First-principles data

| crystal | space group | case | method | remark | result |
|---|---|---|---|---|---|
| trigonal LiBaInCl6 | No. 149 | neutral chlorine self-interstitial, supercell of 27 atoms | HSE06 | - | greatest distance moved by any host atom 1.973 angstrom |
| SrSn2Te3 | C2/m | S substituting for Te (site 1 of 2), 1 in 15 | optB88-vdW | doubtful: the cells may differ in a second way, such as a distortion that only some of them made, so their differences needn't come from the stated change | substitutional energy -0.72 eV |
| LiH2N | C2/c | sheet, 1 layer | HSE06+D3 | - | EA 1.09 eV |
| rhombohedral Sc5C | No. 166 | (11-20) facet, 8.1 Å thick film | GGA-PBEsol | - | surface energy per unit area 1.56 J m-2 |
| orthorhombic Zn2InPN4 | No. 31 | - | r²SCAN | doubtful | m_h* (harmonic average over directions) 0.981 mₑ |
| hexagonal RuIr3 | No. 194 | (10-11) facet, 9.6 Å thick film | HSE06 | - | vacuum work function 4.89 eV |
| La2Ir3CuAl4 | C222 | neutral Cu-on-Al antisite (site 1 of 3), 30-atom cell | r²SCAN | - | mean radial displacement of the defect's first coordination shell (positive outward) 0.035 angstrom; greatest distance moved by any host atom 0.038 angstrom |
| tetragonal MnFeAu4Zn2 | No. 123 | - | MACE-MPA-0 (machine-learned potential) | - | energy relative to the composition-weighted average of MnAu2Zn and FeAu2Zn in their Fm-3m forms -10.54 meV per atom |